crystal & space group & system & functional & remark & result \\
\hline
bare monoclinic HfO2(-111) & - & F atom (in CF; bonded to C) of reacted CF2 (split into CF (on Hf and O) and F (on Hf)), coverage 0.76 per nm² & r2SCAN+rVV10 & other products may be lower & F–C bond length 1.33 Å; z coordinate relative to the highest non-hydrogen atom of the slab without adsorbate 2.2 Å \\
Mg-Ti co-doped wurtzite AlN with 8.33% Mg and 8.33% Ti on the cation sites & - & (0001) epitaxial film, biaxial strain of +1%, alloy modelled by one Al$_{40}$Mg$_{4}$Ti$_{4}$N$_{48}$ SQS, spatially uniform P reversal passing through hexagonal BN-like layers & r2SCAN+rVV10 & this method missed its lab check; real films switch at far lower fields & E$_{c}$ (intrinsic, max. path slope, forward) 25.6 MV/cm; backward intrinsic coercive field (maximum-slope estimate from the switching path) 24.4 MV/cm \\
Rh_Si in IrSi(011) (Si-terminated, top-plane site) & - & cell edges b₀ < a₀ < c₀ & BEEF-vdW on rescaled rev-vdW-DF2 geometries & the same calculation in rev-vdW-DF2 missed its lab check on pure metals & substitution energy of Rh for Si relative to bulk Rh and bulk Si 1.99 eV \\
H-decorated V_P near the In-terminated interface of Al$_{2}$O$_{3}$ on InP(001) & - & 2.0 Å below interface 1 on the InP side, top Al$_{2}$O$_{3}$/cation-terminated InP(001) interface & HISS & one site in one model; the passivant doesn't stay bonded at the defect; includes a wider rearrangement of the stack; its depth differs with its charge; the same calculation in HSE06 missed its lab check & E$_{t}$ − E$_{v}$ (+2/0), InP 0.85 eV \\
a-Al$_{2}$O$_{3}$ on a-InGaZn$_{4}$O$_{7}$ & - & O atom (bonded to 1 H at 0.97 Å, 2 Al at 1.90 to 1.92 Å and 1 Zn at 2.22 Å; bonded to the added H; 0.4 Å into the amorphous Al2O3 from the interface) at N on O's site with added H (charge +5; spin moment 1 μB; 1.1 Å into the amorphous InGaZn4O7 from the interface) in a stack & PBEsol ΔSCF on HSE06 geometries & atoms' shifts narrowly missed their lab check; one small model of the interface; the mean of any spin-split line; includes a wider rearrangement of the stack; atoms move off their sites & change in the same atom's O 1s binding energy on introducing the defect 2.48 eV \\
Al$_{3}$GaP$_{4}$ & P-43m, No. 215 & Si atom occupying a P lattice site, ordered alloy, chemical potentials referenced to the elemental phases & r2SCAN with HSE06 band edges & not checked against measurements & defect formation energy with E$_{F}$ halfway between the VBM and CBM 2.43 eV; preferred defect charge q with the electron chemical potential at mid-gap -1 e \\
polar Pca2₁ HfO$_{2}$ with cation-site fractions of 3.12% Sr and 6.25% Ta & - & stress-free, one Hf$_{29}$Ta$_{2}$SrO$_{64}$ SQS, monodomain, 1 = long axis, 3 = polarization direction with fluorite as the nonpolar reference & r2SCAN+rVV10 & not checked against measurements & e$_{33}$ -1.41 C/m²; e$_{31}$ -1.70 C/m²; e$_{32}$ -1.46 C/m²; e$_{15}$ -0.22 C/m²; e$_{24}$ 0.69 C/m² \\
initial intermediate of aqueous cleavage of the Si-N bond in Si(CH$_{3}$)$_{2}$(NH$_{2}$)-NHSiH$_{3}$, a cluster model for SiCN, by H$_{3}$PO$_{4}$ together with H$_{3}$O⁺ & - & 3 further explicit waters, etchant at 1 mol/L, its parts already together, associative path; at this point: adduct & B3LYP-D4/C-PCM & - & Si(central)–N(leaving) bond length 1.760 Å; Si–O bond distance (new bond) 1.931 Å; angle of the new bond relative to the bond to the leaving group 85 degrees \\
amorphous In-Ga oxide (In:Ga = 2:1) & - & O vacancy (charge +1; the missing O was bonded to 2 In and 1 Ga; nearest metals In at 2.0 Å, Ga at 2.0 Å, In at 2.0 Å, In at 3.5 Å and In at 3.9 Å) & HSE06 on r2SCAN geometries & not checked against measurements; a learned potential made the glass; the structure isn't a minimum in HSE06; it may ionize in a larger cell; this form is never the stable one in HSE06 & overall ESR hyperfine broadening from In, Ga and H nuclei (standard deviation σ) 285.3 mT; second-moment width √M$_{2}$ of the full In, Ga and H ESR hyperfine envelope omitting the nucleus with the largest share of M$_{2}$ 181.1 mT; normalized participation ratio of the spin density (~180-atom cell) 0.056 \\
hydrogenated amorphous silicon carbide (a-SiC:H, 42 at.% H, Si$_{40}$C$_{44}$H$_{60}$ cell) & - & reaction Si-C + H2S → Si-SH + H-C of one molecule with one Si-C bond, for cleavage of one typical Si–C bond of length 1.88 Å, Si center bound to 4 C, departing C bound to 2 H and 2 Si, angles at C of 107°, 108° and 111° to the bond & transition-state theory on r2SCAN+rVV10 & not checked against measurements; the glass is a bond-switching model; no tunnelling or back reaction & log10 of the pre-exponential factor in s⁻¹ at 25 °C, including the zero-point contribution 11.3; base-10 logarithm of the unimolecular rate constant in s⁻¹ for reaction of the pre-reactive complex at 400 °C -10.5; log10 per-bond rate (s⁻¹, equilibrated with 1 bar of gas, 400 °C) -16.4; log10 of the pre-exponential factor in s⁻¹ at 400 °C, including the zero-point contribution 11.6; base-10 logarithm of the unimolecular rate constant in s⁻¹ for reaction of the pre-reactive complex at 900 °C -1.0; log10 per-bond rate (s⁻¹, equilibrated with 1 bar of gas, 900 °C) -7.1 \\
shorted FeCAP made of (111)-oriented Pca21 Hf$_{0.5}$Zr$_{0.5}$O$_{2}$ and Ru(0001) electrodes & - & 6 cation planes thick, ordered alloy, hcp Ru strained to fit the film, abrupt single-domain model, polarization relative to cubic fluorite, Mo replacing the metal in the top electrode's first plane, P pointing away from the top interface & HSE06 band edges on the r2SCAN+rVV10 line-up & this method missed its lab check & Φ$_{n}$ (P pointing away from the interface) 1.59 eV; φ$_{Bn}$ at the interface where P points from the film into the electrode 2.47 eV; hole barrier Φ$_{h}$ at the interface with negative bound polarization charge 4.16 eV; Schottky barrier for holes Φ$_{Bp}$ (P toward the contact) 3.29 eV \\
the reaction IrO(chd)* → Ir(chd)* + O* on Ir(111) & - & chd: 1,3-cyclohexadiene & harmonic transition-state theory on rev-vdW-DF2 & this method missed its lab check on barriers; an adsorbate's ring lies on the surface, and has nearly left its metal & log10 of the forward rate constant in s⁻¹ at 200 °C 9.4; log10 of the forward rate constant in s⁻¹ at 300 °C 10.2; log10 of the forward rate constant in s⁻¹ at 400 °C 10.7 \\
gas-phase dissociative ionization e⁻ + MnCp(CO)(PF3) → MnCp(CO) + PF3⁺ + 2 e⁻ & - & - & r2SCAN-D4//ωB97X-D3(BJ) & not checked against measurements; a ground state's spin is unsure & thermochemical onset at 0 K 12.40 eV \\
Ge(100) 2×1 with each dimer SH-capped on one atom and H-capped on the other, the SH-capped atoms all on the same side of the row & - & etch step (*Ge)2(*GeH)Ge(SH) + HBr(g) → (*Ge)2GeBr(SH) + *GeH2 (HBr breaking the Ge-Ge dimer bond), one Ge atom whose starting neighbours are S at 2.26, Ge at 2.45, Ge at 2.46 and Ge at 2.50 Å, A = 1.28 nm² & r2SCAN+rVV10 & - & d(Ge–Br) of the new bond in the product 2.41 Å; d(Ge–H) of the new bond in the product 1.53 Å \\
GaN & - & Ga vacancy adjacent to a Mn atom occupying a Ga lattice site, most favourable atomic arrangement for each defect charge & DFT-HSE06 & the spin is unsure; not checked against measurements & lowest principal value of the defect elastic dipole, q = +1, Fermi energy at the valence-band maximum (expansion positive) -1.4 eV; intermediate principal value of the elastic dipole tensor (positive = expansive) for charge state +1, Fermi level at the VBM 1.4 eV; largest principal elastic dipole component, q = +1, Fermi level referenced to and set at the VBM (positive sign for lattice dilation) 5.9 eV \\
orthorhombic (Pca2_1) ZrO$_{2}$(001) ferroelectric capacitor with Ti-terminated TiB$_{2}$(0001) electrodes at zero bias & - & t$_{FE}$ = 8 cation layers, TiB$_{2}$ (AlB$_{2}$ type) strained to the FE, abrupt interfaces, single domain, P referenced to Fm-3m fluorite & r2SCAN+rVV10 & the same calculation in HSE06 missed its lab check; the film became distorted at an interface & Φ$_{n}$ (P pointing away from the interface) 0.77 eV; φ$_{Bn}$ at the interface where P points from the film into the electrode 0.40 eV; hole barrier Φ$_{h}$ at the interface with negative bound polarization charge 3.64 eV; Schottky barrier for holes Φ$_{Bp}$ (P toward the contact) 4.01 eV \\
gas-phase protolysis MnCp2 + HI → MnCpI + CpH & - & - & transition-state theory with Eckart tunneling on ωB97M-V//ωB97X-D3(BJ) & this method missed its lab check on rates; a ground state's spin is unsure & base-10 logarithm of the high-pressure-limit probability of reaction per collision at 100 °C -6.8; base-10 logarithm of the high-pressure-limit probability of reaction per collision at 200 °C -6.1; base-10 logarithm of the high-pressure-limit probability of reaction per collision at 300 °C -5.7; base-10 logarithm of the high-pressure-limit probability of reaction per collision at 400 °C -5.3 \\
ZnO & - & Tc atom occupying a Zn lattice site, overall spin moment 2 μB when the defect charge is +3, 1 μB when it is +2 & DFT-r2SCAN & the spin is unsure; such barriers missed their lab check, and real ones can be far lower & classical thermal barrier for hole capture from the 1D configuration-coordinate model, starting charge state +2 0.00 eV \\
the reaction SiH3CH3* → CH3* + SiH3* on Si-terminated tetragonal WSi2(112) precovered with 14.5 Si per nm² & - & 1.24 nm² cell & harmonic transition-state theory on RPBE//rev-vdW-DF2 & the surface itself rearranges; an adsorbed state may be short-lived; the layer rearranges into a lower form than its reference; the search may have missed a lower arrangement of the layer & common logarithm of the rate constant of the back reaction in s⁻¹ per site, at 300 °C and unit coverages -15.6 \\
Si(100)-(2×1):OH,H (1 OH + 1 H per dimer, all OH on one side of the row) & - & reaction O-H* + O-Sn(NMe2)3* → (O)2Sn(NMe2)2* + HNMe2 (later ligand exchange; following O-H* + Sn(NMe2)4 → O-Sn(NMe2)3* + HNMe2; the grafted Sn is bonded to one O of the surface), A$_{cell}$ = 1.18 nm² & rev-vdW-DF2//r2SCAN+rVV10 & r2SCAN+rVV10 missed its lab check on barriers; may be largely strain & E$_{a}$ 0.30 eV; activation barrier for the reverse reaction, starting from the adsorbed products 0.48 eV; overall barrier height including desorption, max(E$_{j}$ − E$_{i}$) over all states i and later states j 0.54 eV \\
SiH$_{3}$Cl on Ni/Si-terminated NiSi(111) + 1.3 iPr-amd/nm² precoverage & - & 1.54 nm² cell, iPr-amd: N,N'-diisopropylacetamidinate & r2SCAN+rVV10//rev-vdW-DF2 & the same calculation in rev-vdW-DF2 missed its lab check on clean surfaces; an adsorbed state may be short-lived & adsorption energy E$_{ads}$ (negative = bound) -0.48 eV \\
CpH adsorbed on Al-terminated D023-ZrAl3(110) & - & - & detailed balance with unit sticking on r2SCAN+rVV10//rev-vdW-DF2 & the same calculation in rev-vdW-DF2 missed its lab check on binding energies & base-10 logarithm of the desorption rate constant in s⁻¹ at 200 °C 5.1; base-10 logarithm of the desorption rate constant in s⁻¹ at 300 °C 7.2; base-10 logarithm of the desorption rate constant in s⁻¹ at 400 °C 8.6 \\
AlAs & - & In interstitial, minimum-energy geometry along the jump path & DFT-r2SCAN & a rival form or path lies close; not checked against measurements & lowest principal value of the defect elastic dipole, q = +3, Fermi energy at the valence-band maximum (expansion positive) 11.1 eV; intermediate principal value of the elastic dipole tensor (positive = expansive) for charge state +3, Fermi level at the VBM 12.7 eV; largest principal elastic dipole component, q = +3, Fermi level referenced to and set at the VBM (positive sign for lattice dilation) 12.7 eV \\
AlH(N(CH3)2) adsorbed on Al/Cu-terminated η2-CuAl(001) (axes b < c < a) & - & - & rev-vdW-DF2 & - & nearest surface Cu distance from adsorbate Al 2.60 Å; minimum Al(ads)-Al(surf) bond distance 2.68 Å; nearest surface Al distance from adsorbate N 1.98 Å; intramolecular Al–N bond length of the adsorbed species 1.99 Å; intramolecular C–N bond length of the adsorbed species 1.49 Å; intramolecular Al–H bond length of the adsorbed species 1.61 Å \\